At the r2SCAN meta-GGA level, Fe5B2P (space group No. 140) shows a density of 7.11 g/cc, an energy relative to competing phases of -3 meV per atom, a cohesive energy of the solid of 5.18 eV/atom and a total density of states (TDOS) at EF of 0.57 per eV per atom.